Simulation summary

Task: estimate the GGA-PBEsol result for AlPt4Sc2Si (space group Amm2) (remark: without LO-TO splitting).
Answer: highest optical phonon frequency at Γ 397 cm-1

Task: estimate the r²SCAN result for the (010) surface of Pt3S4Te2 (space group C2/m) (11.3 Å film) (remark: doubtful: it includes the strain energy of another functional's geometry).
Answer: surface energy σ 0.82 J m⁻²

Task: estimate the HSE06+D3(BJ) result for Br substituting for I (next to 3 Mg) in Mg2VI6 (space group P-1) (1 in 24).
Answer: computed widest gap in the density of states around E_F 3.689 eV, computed HOMO-LUMO energy gap ΔE_HL 3.689 eV, net spin magnetic moment per cell 12 μB and maximum local spin moment 2.794 μB

Q: What does MACE-MPA-0 (machine-learned potential) give for Rh3MnZr4(110) surface (space group P4/mmm) (6.8-Å-thick slab)?
A: The surface energy σ is 1.56 J m⁻².

Task: estimate the GGA-PBEsol result for Co2AlGe2 (space group P-3m1).
Answer: heat of formation -0.36 eV atom⁻¹

Q: What does r²SCAN give for a bismuth dopant on an aluminum site in D0c Pt3Al (1 in 8)?
A: The N(E) within ~0.4 eV of E_F is 0.485 states/eV per atom.

Q: What does optB86b-vdW+U give for Ti3HfMg2O10 (space group Cm)?
A: The computed widest gap in the density of states around E_F is 3.467 eV and the computed HOMO-LUMO energy gap ΔE_HL is 3.467 eV.

Q: What does GGA-PBEsol give for the (100) surface of MnB (space group Cmcm) (5.8 Å film)?
A: The electron work function is 4.54 eV.

Q: What does GGA-PBEsol give for Se replacing Br (Se_Br) (next to 2 Be) in BeCsBr3 (space group Cmc2_1) (1 out of 18)?
A: The net spin magnetic moment per cell is 1.001 μB and the maximum local spin moment is 0.438 μB.

Q: What does HSE give for Pd2SrBaP2(11-20) surface (space group P-3m1) (4.1-Å-thick slab)?
A: The computed E_g is 0.00 eV.

Task: estimate the B1WC result for YLuNb2O8 (space group P2).
Answer: computed widest gap in the density of states around E_F 4.849 eV and computed HOMO-LUMO energy gap ΔE_HL 4.849 eV

Q: What does HSE give for a film with its surfaces parallel to the (10-10) planes of CuHf6Te2 (thickness: approx. 13 Å, indexing: ordered cell, substitution: Sn for outermost Hf)?
A: The N(E) within ~0.2 eV of E_F is 0.396 states/eV per atom.

Q: What does PET-OMat-S (machine-learned potential) give for BaRh2Zn2 (space group I4/mmm) (remark: without LO-TO splitting)?
A: The highest optical phonon frequency at Γ is 225 cm-1.

Task: estimate the GGA-PBEsol result for neutral antisite Pt on the Y sublattice (Pt_Y) in BiPt2Y2 (space group P4/mbm) (supercell size: 30 atoms).
Answer: N(E) within ~0.4 eV of E_F 0.461 states/eV per atom

Q: What does rVV10 give for Mg substituting for Zr in 1T-ZrTe2 (space group P-3m1) (1 in 9)?
A: The substitution energy is 1.61 eV.

Q: What does r²SCAN give for Pd2ZrHf3(110) surface (space group P4mm) (9.3-Å-thick slab)?
A: The surface energy σ is 1.92 J m⁻².

Task: estimate the r²SCAN result for P replacing Te (P_Te) in CdCu2GeSe3Te (space group Cm) (1 out of 4).
Answer: substitution energy 0.49 eV

Task: estimate the GGA-PBEsol result for Fe7Zr6 (space group R-3m) (remark: without LO-TO splitting).
Answer: highest optical phonon frequency at Γ 287 cm-1

Task: estimate the HISS result for a neutral I monovacancy (V_I) in Ga2AgS3I (space group P1) (supercell size: 35 atoms).
Answer: computed widest gap in the density of states around E_F 1.517 eV, computed HOMO-LUMO energy gap ΔE_HL 1.280 eV, net spin magnetic moment per cell 1 μB and maximum local spin moment 0.209 μB

Task: estimate the GGA-PBEsol result for PtPd5Nb4 (space group Amm2).
Answer: V/N 15.5 Å3/atom

Q: What does GGA-PBEsol give for neutral antisite Ti on the Ta sublattice (Ti_Ta) (site 2 of 4) in Ti3Ta5C8 (space group C222) (32-atom supercell, elemental reference states)?
A: The defect formation enthalpy ΔH_f is -0.54 eV.

Q: What does PET-OMat-S (machine-learned potential) give for Fe4Pt2Pd5Ni5 (space group Cm)?
A: The bulk modulus K is 142 GPa.

Task: estimate the optB86b-vdW result for Ta replacing Au (Ta_Au) (next to 10 Au and 2 Sn) in ζ′-SnAu5 (1 out of 20) (remark: doubtful: it includes the strain energy of another functional's geometry).
Answer: substitution energy 0.48 eV

Q: What does GGA-PBEsol give for the (001) surface of CaIn2Ir4Ge4 (space group I-42m) (13.1 Å film)?
A: The surface energy σ is 1.81 J m⁻².